Computed values

amorphous phase of In-Ga-Zn-O with 5:1:6 cation stoichiometry, O atom (bonded to 4 Zn; 3.81 Å from the defect) at interstitial H (charge -1; as a hydroxyl; nearest metals Zn at 2.3 Å, Zn at 2.6 Å, In at 2.7 Å, In at 2.9 Å and In at 2.9 Å)
functional: HSE06 on r2SCAN geometries
remark: such values missed their lab check; a learned potential made the glass; it may ionize in a larger cell; metals trap two of the electrons, and in HSE06 such forms are almost never as stable as charge +1; includes a lasting rearrangement of the glass
¹⁷O C_Q: -1.96 MHz

amorphous In-Ga-O with In:Ga = 1:2, O atom (bonded to 1 In and 2 Ga; 2.66 Å from the defect) at an O vacancy (charge +2; the missing O was bonded to 3 Ga; nearest metals Ga at 1.8 Å, Ga at 2.1 Å, Ga at 2.8 Å, In at 3.1 Å and Ga at 3.5 Å)
functional: LAK on r2SCAN geometries
remark: such values missed their lab check; a learned potential made the glass
¹⁷O C_Q: -6.28 MHz

amorphous Ga-Zn-O with Ga:Zn = 5:1, O atom (neighbours Ga at 1.87 Å (which has 5 O), Ga at 1.90 Å (3 O), Ga at 1.91 Å (3 O); 2.25 Å from the defect) at an O vacancy with one H 2.8 Å away (charge -1; as H on metal; the missing O was bonded to 3 Ga; the metals nearest to the vacant site are Ga at 1.5 Å, Ga at 1.6 Å, Ga at 2.3 Å, Ga at 2.9 Å and Ga at 3.1 Å)
functional: DFT-r2SCAN
remark: such values missed their lab check; a learned potential made the glass; metals trap two of the electrons
¹⁷O C_Q: 3.94 MHz
ηQ: 0.11

amorphous In-Ga-Zn oxide (In:Ga:Zn = 1:2:1), O atom (bonded to 1 In and 2 Ga; 1.61 Å from the defect) at interstitial H (charge +1; as a hydroxyl; nearest metals Ga at 2.4 Å, Ga at 2.5 Å, In at 2.6 Å, Ga at 2.7 Å and In at 3.0 Å)
functional: HSE06 on r2SCAN geometries
remark: such values missed their lab check; a learned potential made the glass
¹⁷O C_Q: 3.79 MHz

amorphous In-Ga oxide (In:Ga = 1:5), O atom (bonded to 1 In and 2 Ga; to 1 In and 3 Ga without the defect; 2.90 Å from the defect) at an O vacancy holding one H (charge -1; as H on metal; the missing O was bonded to 3 Ga; nearest metals Ga at 2.0 Å, Ga at 2.2 Å, Ga at 2.2 Å, Ga at 3.4 Å and In at 3.5 Å)
functional: DFT-r2SCAN
remark: such values missed their lab check; a learned potential made the glass; it may ionize in a larger cell; metals trap two of the electrons, and in HSE06 such forms are almost never as stable as charge +1
¹⁷O C_Q: 3.58 MHz
ηQ: 0.77

amorphous In-Ga-Zn oxide (In:Ga:Zn = 2:1:3), O atom (bonded to 2 Ga and 1 Zn at 1.82 to 1.95 Å), defect-free, quenched sample 4
functional: LAK on r2SCAN geometries
remark: such values missed their lab check; a learned potential made the glass
¹⁷O C_Q: -4.94 MHz

amorphous phase of In-Ga-Zn-O with 3:2:1 cation stoichiometry, O atom (bonded to 3 In and 1 Ga; 3.14 Å from the defect) at interstitial H (charge +1; as a hydroxyl; nearest metals Zn at 2.3 Å, In at 2.4 Å, In at 2.6 Å, In at 2.7 Å and In at 3.5 Å)
functional: HSE06 on r2SCAN geometries
remark: such values missed their lab check; a learned potential made the glass
¹⁷O C_Q: -2.99 MHz

amorphous Ga-Zn-O with Ga:Zn = 2:1, O atom (bonded to 2 Ga and 1 Zn at 1.80 to 2.12 Å), pristine, quenched model 3
functional: r2SCAN with semicore states
remark: such values missed their lab check; a learned potential made the glass
¹⁷O C_Q: 3.40 MHz

amorphous In-Zn-O with In:Zn = 1:2, O atom (bonded to 2 In and 2 Zn; 3.65 Å from the defect) at an O vacancy holding one H (charge +1; as H on metal; the missing O was bonded to 4 Zn; nearest metals Zn at 1.9 Å, Zn at 1.9 Å, Zn at 2.4 Å, Zn at 3.1 Å and Zn at 3.2 Å)
functional: LAK on r2SCAN geometries
remark: such values missed their lab check; a learned potential made the glass; the sign means little, as η is near 1
¹⁷O C_Q: 2.00 MHz

amorphous In-Ga-Zn oxide (In:Ga:Zn = 2:3:1), O atom (bonded to 2 In, 1 Ga and 1 Zn; 2.52 Å from the defect) at interstitial H (charge -1; as H on metal; nearest metals Ga at 1.9 Å, Ga at 2.0 Å, In at 2.0 Å, Zn at 2.6 Å and In at 3.3 Å)
functional: HSE06 on r2SCAN geometries
remark: such values missed their lab check; a learned potential made the glass; usually not the lowest form at this charge
¹⁷O C_Q: -1.60 MHz

amorphous In-Zn-O with In:Zn = 1:3, O atom (bonded to 2 In and 2 Zn; 2.01 Å from the defect) at an O vacancy holding two H (charge +2; as one H on metal and a hydroxyl; the missing O was bonded to 3 In and 1 Zn; nearest metals Zn at 1.7 Å, In at 2.0 Å, In at 2.6 Å, In at 3.0 Å and In at 3.6 Å)
functional: LAK on r2SCAN geometries
remark: such values missed their lab check; a learned potential made the glass
¹⁷O C_Q: -3.34 MHz

amorphous Ga-Zn-O with Ga:Zn = 1:5, O atom (bonded to 1 Ga and 3 Zn at 1.89 to 2.08 Å), pristine, quenched model 6
functional: r2SCAN with semicore states
remark: such values missed their lab check; a learned potential made the glass
¹⁷O C_Q: 2.05 MHz

amorphous phase of In-Ga-Zn-O with 1:4:1 cation stoichiometry, O atom (bonded to 1 In and 2 Ga at 1.85 to 2.12 Å), pristine, quenched model 3
functional: r2SCAN with semicore states
remark: such values missed their lab check; a learned potential made the glass
¹⁷O C_Q: 5.61 MHz

amorphous In-Ga-Zn oxide (In:Ga:Zn = 3:1:1), O atom (bonded to 2 In and 1 Ga; 2.66 Å from the defect) at an O vacancy (charge 0; the missing O was bonded to 2 In, 1 Ga and 1 Zn; nearest metals Ga at 1.4 Å, In at 2.0 Å, In at 2.2 Å, Zn at 2.6 Å and Ga at 3.2 Å)
functional: DFT-r2SCAN
remark: such values missed their lab check; a learned potential made the glass; it may ionize in a larger cell
¹⁷O C_Q: 5.35 MHz
ηQ: 0.27

amorphous Ga-Zn oxide (Ga:Zn = 1:2), O atom (bonded to 2 Ga and 2 Zn; 3.52 Å from the defect) at interstitial H (charge -1; as a hydroxyl; nearest metals Zn at 2.5 Å, Ga at 2.5 Å, Zn at 2.6 Å, Zn at 2.7 Å and Zn at 3.0 Å)
functional: HSE06 on r2SCAN geometries
remark: such values missed their lab check; a learned potential made the glass; metals trap two of the electrons, and in HSE06 such forms are almost never as stable as charge +1; includes a lasting rearrangement of the glass
¹⁷O C_Q: -3.05 MHz

amorphous phase of In-Ga-Zn-O with 1:3:6 cation stoichiometry, O atom (bonded to 4 Zn; 3.19 Å from the defect) at interstitial H (charge +1; as a hydroxyl; nearest metals Ga at 2.4 Å, Zn at 2.6 Å, Zn at 2.6 Å, Ga at 2.8 Å and Zn at 3.1 Å)
functional: DFT-r2SCAN
remark: such values missed their lab check; a learned potential made the glass; the sign means little, as η is near 1
¹⁷O C_Q: -1.82 MHz
ηQ: 0.91

amorphous phase of In-Ga-Zn-O with 1:1:2 cation stoichiometry, O atom (bonded to 1 In and 2 Ga at 1.85 to 2.24 Å), pristine, quenched model 7
functional: LAK on r2SCAN geometries
remark: such values missed their lab check; a learned potential made the glass
¹⁷O C_Q: 4.15 MHz

amorphous Ga-Zn-O with Ga:Zn = 1:1, O atom (bonded to 3 Ga; 3.90 Å from the defect) at interstitial H (charge +1; as a hydroxyl; nearest metals Ga at 2.4 Å, Zn at 2.4 Å, Ga at 2.7 Å, Ga at 2.7 Å and Zn at 2.9 Å)
functional: LAK on r2SCAN geometries
remark: such values missed their lab check; a learned potential made the glass; includes a lasting rearrangement of the glass
¹⁷O C_Q: 5.19 MHz

a-InGaZnO₄ model prepared by cooling at 270 K/ps, O atom (bonded to 1 Ga and 2 Zn; 3.74 Å from the defect) at interstitial H (charge -1; as a hydroxyl; nearest metals Zn at 2.3 Å, Zn at 2.4 Å, In at 3.0 Å, Ga at 3.0 Å and In at 3.0 Å)
functional: DFT-r2SCAN
remark: such values missed their lab check; a learned potential made the glass; metals trap two of the electrons, and in HSE06 such forms are almost never as stable as charge +1
¹⁷O C_Q: 5.29 MHz
ηQ: 0.54

amorphous In-Ga-O with In:Ga = 3:1, O atom (bonded to 2 In and 1 Ga at 1.79 to 2.13 Å), pristine, quenched model 5
functional: LAK on r2SCAN geometries
remark: such values missed their lab check; a learned potential made the glass
¹⁷O C_Q: 5.13 MHz

amorphous Ga₂O₃ (a-Ga₂O₃), O atom (neighbours Ga at 1.85 Å (which has 5 O), Ga at 1.87 Å (4 O), Ga at 1.95 Å (5 O); 2.57 Å from the defect) at an O vacancy holding one H (charge -1; as H on metal; the missing O was bonded to 3 Ga; nearest metals Ga at 1.7 Å, Ga at 1.7 Å, Ga at 2.0 Å, Ga at 3.3 Å and Ga at 3.3 Å)
functional: HSE06 on r2SCAN geometries
remark: such values missed their lab check; a learned potential made the glass; metals trap two of the electrons
¹⁷O C_Q: 4.90 MHz
ηQ: 0.55

amorphous In-Ga-O with In:Ga = 2:1, O atom (bonded to 2 In and 1 Ga at 1.81 to 2.12 Å), pristine, quenched model 3
functional: LAK on r2SCAN geometries
remark: such values missed their lab check; a learned potential made the glass
¹⁷O C_Q: 4.92 MHz

amorphous In₂O₃ (a-In₂O₃), O atom (bonded to 4 In; 3.77 Å from the defect) at an O vacancy (charge +2; the missing O was bonded to 3 In; nearest metals In at 2.1 Å, In at 2.2 Å, In at 2.4 Å, In at 2.8 Å and In at 3.3 Å)
functional: LAK on r2SCAN geometries
remark: such values missed their lab check; a learned potential made the glass
¹⁷O C_Q: -1.31 MHz

amorphous phase of In-Ga-Zn-O with 1:3:2 cation stoichiometry, O atom (bonded to 3 Ga; 3.63 Å from the defect) at interstitial H (charge +1; as a hydroxyl; nearest metals Ga at 2.4 Å, Zn at 2.6 Å, In at 3.0 Å, Ga at 3.1 Å and Zn at 3.3 Å)
functional: HSE06 on r2SCAN geometries
remark: such values missed their lab check; a learned potential made the glass
¹⁷O C_Q: 6.03 MHz

amorphous In-Ga-Zn oxide (In:Ga:Zn = 1:1:4), O atom (bonded to 1 In, 1 Ga and 1 Zn; 2.70 Å from the defect) at an O vacancy holding two H (charge 0; as two H on metals; the missing O was bonded to 1 In, 1 Ga and 2 Zn; nearest metals Ga at 1.8 Å, Zn at 2.1 Å, In at 2.4 Å, Zn at 2.6 Å and Ga at 3.3 Å)
functional: HSE06 on r2SCAN geometries
remark: such values missed their lab check; a learned potential made the glass
¹⁷O C_Q: 4.34 MHz

amorphous In-Zn-O with In:Zn = 5:1, O atom (bonded to 2 In and 2 Zn; 3.51 Å from the defect) at interstitial H (charge -1; as H on metal; nearest metals Zn at 1.8 Å, In at 2.0 Å, In at 3.3 Å, In at 3.3 Å and In at 3.4 Å)
functional: HSE06 on r2SCAN geometries
remark: such values missed their lab check; a learned potential made the glass; usually not the lowest form at this charge
¹⁷O C_Q: 4.22 MHz

amorphous In-Ga-Zn oxide (In:Ga:Zn = 4:1:1), O atom (bonded to 3 In and 1 Ga at 1.88 to 2.32 Å), defect-free, quenched sample 7
functional: r2SCAN with semicore states
remark: such values missed their lab check; a learned potential made the glass
¹⁷O C_Q: -3.23 MHz

amorphous In-Zn-O with In:Zn = 1:1, O atom (bonded to 2 In and 2 Zn at 2.08 to 2.12 Å), pristine, quenched model 5
functional: r2SCAN with semicore states
remark: such values missed their lab check; a learned potential made the glass
¹⁷O C_Q: 2.49 MHz